Simulation summary

We ran r2SCAN+rVV10 on the band of the Si-O stretch of OH bonded to Ru and Si (mixed with the Si-O stretch of OH bonded to Si; one mode per cell) at the reacting site before the step O-H* + O-Ru(C5H5)* → (O)2Ru* + CpH (earlier: RuCp2 binds at O-H and loses Cp as CpH) on amorphous SiO₂ slab bearing 4.1 OH per square nanometer of surface (supercell cross-section 1.5 nm²) (remark: one small patch, and a learned potential made the glass) and found that its mean internuclear distance r of the bonds taking part in the stretch is 1.638 Å, its bond-projected interatomic force constant in Cartesian coordinates is 23.7 eV/Å² and its weight of the assigned motion in the band is 54 %.